Calculated properties

Task: estimate the MACE-MPA-0 (machine-learned potential) result for GaGd3O (Pm-3m, No. 221).
Answer: enthalpy of formation -1.44 eV per atom

Task: estimate the MS0 result for ZnTiHfN (P2/m, No. 10) (1/1 SL) (remark: doubtful: it includes the strain energy of another functional's geometry).
Answer: enthalpy of formation -1.01 eV per atom

Task: estimate the HSE12s result for Al4IrCu (P4/mmm, No. 123) (1/1 SL).
Answer: density of states within about 0.4 eV of the Fermi energy 0.343 states/eV per atom

Task: estimate the revTPSS result for Ti3Hf3Te4Se2 (R32, No. 155) (1/1 SL).
Answer: density of states within about 0.4 eV of the Fermi energy 0.326 states/eV per atom

Q: What does PBEsol+DMFT give for FeRu2Sc3 (Cmmm, No. 65)?
A: The largest persistent d-electron local moment in the paramagnet is 1.396 Bohr magnetons, the largest instantaneous d-shell magnetic moment is 2.068 Bohr magnetons and the quasiparticle mass renormalization is 2.060.

Q: What does MS0 give for Rh3RuHf4 (Amm2, No. 38) (remark: doubtful: it includes the strain energy of another functional's geometry)?
A: The enthalpy of formation is -0.92 eV per atom.

Task: estimate the MS2 result for IrCoGe (P4/nmm).
Answer: spin polarization ratio near the Fermi energy -57.57 % and maximum local spin moment 1.572 Bohr magnetons

Q: What does DFT (r2SCAN) give for Pb2H2O2ClBr (P3m1)?
A: The volume is 19.5 Å³/atom.

Q: What does PET-OMat-S (machine-learned potential) give for WLaN2 (P4/mmm, No. 123)?
A: The VRH shear modulus G is 119.9 GPa, the Hill-averaged Young's modulus is 291.0 GPa, the second-order elastic constant C11 is 535.6 GPa, the second-order elastic constant C12 is 105.5 GPa, the second-order elastic constant C13 is 89.18 GPa and the second-order elastic constant C33 is 153.1 GPa.

Task: estimate the DFT (r2SCAN) result for WMoRuRh (P4/mmm) (4 + 4 superlattice).
Answer: density of states within about 0.4 eV of the Fermi energy 0.758 states/eV per atom

Q: What does DFT (PBEsol) give for Ga4Au2ReFe (P2/m, No. 10) (2/2 SL)?
A: The mean interatomic distance between rhenium and its 12 nearest neighbouring atoms is 2.731 Å and the mean interatomic distance between iron and its 12 nearest neighbouring atoms is 2.661 Å.

Task: estimate the MACE-MPA-0 (machine-learned potential) result for IrNiTa2P2 (P21/m, No. 11) (4/4 SL).
Answer: volume 13.8 Å³/atom

Task: estimate the DFT (LDA) result for InFe2S2 (I4/mmm, No. 139) (remark: doubtful: it includes the strain energy of another functional's geometry).
Answer: enthalpy of formation -0.58 eV per atom

Q: What does GFN1-xTB (tight binding) give for MoNbS4 (R3m, No. 160) (1/1 SL)?
A: The density of states within about 0.4 eV of the Fermi energy is 0.454 states/eV per atom.

Task: estimate the WC result for AgPd2Fe (P4/mmm, No. 123).
Answer: density of states within about 0.4 eV of the Fermi energy 0.706 states/eV per atom, spin polarization ratio near the Fermi energy -51.15 %, maximum local spin moment 2.943 Bohr magnetons, magnetocrystalline anisotropy energy (MAE, easy axis positive) -0.043 meV atom⁻¹, magnetocrystalline anisotropy energy density (positive for an easy axis) -0.479 MJ/m³ and orbital magnetic moment of the most magnetic element 0.076 Bohr magnetons

Q: What does LAK give for YLiMg2 (P4/mmm, No. 123) (2/2 SL)?
A: The density of states within about 0.4 eV of the Fermi energy is 0.598 states/eV per atom.